DFT results

According to LAK on r2SCAN geometries, an H atom (of a hydroxyl; nearest O at 0.972 and 2.03 Å; its O has In at 2.23 Å (which has 6 O), In at 2.27 Å (6 O), In at 2.27 Å (6 O)) at interstitial H (charge -1; as a hydroxyl; nearest metals In at 2.6 Å, In at 2.6 Å, Ga at 2.7 Å, In at 2.7 Å and Ga at 3.0 Å) in amorphous multicomponent oxide with In, Ga and Zn cations in a mole ratio of 3:2:1 (remark: such values missed their lab check, which had only other elements; a learned potential made the glass; it may ionize in a larger cell; metals trap two of the electrons, and in HSE06 such forms are almost never as stable as charge +1) has an electric quadrupole coupling constant C_Q of the ²H nucleus of 0.275 MHz and an EFG asymmetry parameter η of 0.05.

At the LAK on r2SCAN geometries level, an H atom (of a hydroxyl; nearest O at 0.970 and 2.24 Å; its O has In at 2.17 Å (which has 5 O), In at 2.33 Å (6 O), In at 2.34 Å (5 O)) at interstitial H (charge +1; as a hydroxyl; nearest metals In at 2.5 Å, In at 2.5 Å, In at 2.6 Å, In at 2.7 Å and In at 3.5 Å) in amorphous In-Zn oxide (In:Zn = 1:2) (remark: such values missed their lab check, which had only other elements; a learned potential made the glass; includes a lasting rearrangement of the glass) shows an electric quadrupole coupling constant C_Q of the ²H nucleus of 0.286 MHz and an EFG asymmetry parameter η of 0.01.

At the LAK on r2SCAN geometries level, an H atom (neighbours Ga at 1.54 Å (which has 3 O); nearest O at 2.34 and 2.72 Å) at an O vacancy with one H 3.0 Å away (charge -1; as H on metal; the missing O was bonded to 3 Ga; the metals nearest to the vacant site are Ga at 1.5 Å, Ga at 1.8 Å, Ga at 2.3 Å, Ga at 3.2 Å and Ga at 3.5 Å) in amorphous Ga2O3 (remark: such values missed their lab check, which had only other elements; a learned potential made the glass; metals trap two of the electrons) shows an electric quadrupole coupling constant C_Q of the ²H nucleus of 0.081 MHz and an EFG asymmetry parameter η of 0.05.

At the HSE06 on r2SCAN geometries level, an H atom (neighbours Zn at 1.75 Å (which has 3 O), In at 2.03 Å (4 O); nearest O at 2.79 and 2.82 Å) at an O vacancy holding one H (charge +1; as H on metal; the missing O was bonded to 2 In and 2 Zn; nearest metals Zn at 2.0 Å, Zn at 2.0 Å, In at 2.2 Å, In at 2.9 Å and Zn at 3.2 Å) in amorphous ternary oxide containing indium and zinc in a mole ratio of 1 to 5 (remark: such values missed their lab check, which had only other elements; a learned potential made the glass) shows an electric quadrupole coupling constant C_Q of the ²H nucleus of 0.040 MHz and an EFG asymmetry parameter η of 0.50.

According to DFT (r2SCAN), an H atom (neighbours Zn at 1.61 Å (which has 3 O), Zn at 1.68 Å (3 O); nearest O at 2.59 and 2.74 Å) at interstitial H (charge -1; as H on metal; nearest metals Zn at 1.6 Å, Zn at 1.7 Å, Zn at 2.9 Å, Zn at 3.1 Å and Ga at 3.2 Å) in amorphous Ga-Zn oxide (Ga:Zn = 1:2) (remark: such values missed their lab check, which had only other elements; a learned potential made the glass; usually not the lowest form at this charge) has an electric quadrupole coupling constant C_Q of the ²H nucleus of 0.067 MHz and an EFG asymmetry parameter η of 0.49.

According to DFT (r2SCAN), an H atom (neighbours In at 1.74 Å (which has 4 O); nearest O at 2.33 and 2.60 Å; H at 1.64 Å) at two interstitial H from a split H2 (charge 0; as one H on metal and a hydroxyl; the metals nearest to either H are In at 1.7 Å, In at 2.7 Å, In at 2.8 Å, In at 2.9 Å and In at 3.2 Å) in amorphous In₂O₃ (remark: such values missed their lab check, which had only other elements; a learned potential made the glass; includes a lasting rearrangement of the glass) has an electric quadrupole coupling constant C_Q of the ²H nucleus of 0.061 MHz and an EFG asymmetry parameter η of 0.13.

According to DFT (r2SCAN), an H atom (neighbours Zn at 1.78 Å (which has 4 O), In at 1.92 Å (4 O), Zn at 2.00 Å (3 O); nearest O at 2.51 and 2.66 Å) at an O vacancy holding two H (charge +2; as one H on metal and a hydroxyl; the missing O was bonded to 2 In and 2 Zn; nearest metals In at 1.9 Å, Zn at 2.1 Å, Zn at 2.2 Å, Ga at 3.1 Å and In at 3.2 Å) in amorphous In-Ga-Zn oxide (In:Ga:Zn = 1:1:4) (remark: such values missed their lab check, which had only other elements; a learned potential made the glass; the sign means little, as η is near 1) has an electric quadrupole coupling constant C_Q of the ²H nucleus of 0.040 MHz and an EFG asymmetry parameter η of 0.96.

At the HSE06 on r2SCAN geometries level, an H atom (neighbours Ga at 1.86 Å (which has 4 O), In at 1.89 Å (6 O); nearest O at 2.55 and 2.62 Å) at an O vacancy holding one H (charge -1; as H on metal; the missing O was bonded to 2 In and 1 Ga; nearest metals Ga at 1.9 Å, In at 2.1 Å, In at 2.3 Å, In at 3.2 Å and Ga at 3.3 Å) in amorphous In-Ga oxide (In:Ga = 2:1) (remark: such values missed their lab check, which had only other elements; a learned potential made the glass; metals trap two of the electrons, and in HSE06 such forms are almost never as stable as charge +1) shows an electric quadrupole coupling constant C_Q of the ²H nucleus of 0.062 MHz and an EFG asymmetry parameter η of 0.20.

At the DFT (r2SCAN) level, an H atom (of a hydroxyl; nearest O at 0.979 and 1.96 Å; its O has Zn at 2.12 Å (which has 4 O), In at 2.17 Å (6 O), In at 2.30 Å (6 O)) at interstitial H (charge -1; as a hydroxyl; nearest metals Zn at 2.5 Å, In at 2.5 Å, Zn at 2.5 Å, In at 2.9 Å and Zn at 3.1 Å) in amorphous In-Zn oxide (In:Zn = 2:1) (remark: such values missed their lab check, which had only other elements; a learned potential made the glass; it may ionize in a larger cell; metals trap two of the electrons, and in HSE06 such forms are almost never as stable as charge +1) shows an electric quadrupole coupling constant C_Q of the ²H nucleus of 0.255 MHz and an EFG asymmetry parameter η of 0.04.

At the DFT (r2SCAN) level, an H atom (of a hydroxyl; nearest O at 0.969 and 2.54 Å; its O has Zn at 1.99 Å (which has 5 O), Zn at 2.05 Å (4 O)) at interstitial H (charge -1; as a hydroxyl; nearest metals Zn at 2.3 Å, Zn at 2.4 Å, Zn at 2.5 Å, In at 2.5 Å and Zn at 2.8 Å) in amorphous multicomponent oxide with In, Ga and Zn cations in a mole ratio of 5:1:6 (remark: such values missed their lab check, which had only other elements; a learned potential made the glass; it may ionize in a larger cell; metals trap two of the electrons, and in HSE06 such forms are almost never as stable as charge +1) shows an electric quadrupole coupling constant C_Q of the ²H nucleus of 0.288 MHz and an EFG asymmetry parameter η of 0.05.

According to LAK on r2SCAN geometries, an H atom (neighbours Ga at 1.61 Å (which has 4 O); nearest O at 2.50 and 2.56 Å) at an O vacancy with one H 2.1 Å away (charge -1; as H on metal; the missing O was bonded to 3 Ga; the metals nearest to the vacant site are Ga at 1.5 Å, Ga at 1.6 Å, Ga at 2.1 Å, Ga at 3.2 Å and Zn at 3.3 Å) in amorphous ternary oxide containing gallium and zinc in a mole ratio of 5 to 1 (remark: such values missed their lab check, which had only other elements; a learned potential made the glass; metals trap two of the electrons) has an electric quadrupole coupling constant C_Q of the ²H nucleus of 0.064 MHz and an EFG asymmetry parameter η of 0.24.

At the DFT (r2SCAN) level, an H atom (neighbours Ga at 1.58 Å (which has 4 O), Ga at 1.74 Å (4 O); nearest O at 2.38 and 2.39 Å) at an O vacancy holding one H (charge -1; as H on metal; the missing O was bonded to 3 Ga; nearest metals Ga at 1.6 Å, Ga at 1.8 Å, Ga at 2.5 Å, Ga at 3.4 Å and Ga at 3.6 Å) in amorphous ternary oxide containing indium and gallium in a mole ratio of 1 to 5 (remark: such values missed their lab check, which had only other elements; a learned potential made the glass; metals trap two of the electrons, and in HSE06 such forms are almost never as stable as charge +1) shows an electric quadrupole coupling constant C_Q of the ²H nucleus of 0.112 MHz and an EFG asymmetry parameter η of 0.04.

According to LAK on r2SCAN geometries, an H atom (neighbours Ga at 1.59 Å (which has 3 O), In at 1.99 Å (4 O); nearest O at 2.56 and 2.64 Å) at an O vacancy holding two H (charge 0; as two H on metals; the missing O was bonded to 2 In and 1 Ga; nearest metals Ga at 1.8 Å, In at 2.1 Å, In at 2.5 Å, Ga at 3.0 Å and Zn at 3.0 Å) in amorphous multicomponent oxide with In, Ga and Zn cations in a mole ratio of 2:3:1 (remark: such values missed their lab check, which had only other elements; a learned potential made the glass) has an electric quadrupole coupling constant C_Q of the ²H nucleus of 0.093 MHz and an EFG asymmetry parameter η of 0.09.

According to LAK on r2SCAN geometries, an H atom (of a hydroxyl; nearest O at 0.988 and 1.83 Å; its O has In at 2.16 Å (which has 6 O), In at 2.23 Å (5 O), In at 2.51 Å (6 O)) at interstitial H (charge +1; as a hydroxyl; nearest metals Ga at 2.6 Å, In at 2.6 Å, In at 2.8 Å, In at 3.0 Å and In at 3.3 Å) in amorphous multicomponent oxide with In, Ga and Zn cations in a mole ratio of 4:1:1 (remark: such values missed their lab check, which had only other elements; a learned potential made the glass; the structure isn't a minimum in HSE06; includes a lasting rearrangement of the glass) has an electric quadrupole coupling constant C_Q of the ²H nucleus of 0.225 MHz and an EFG asymmetry parameter η of 0.07.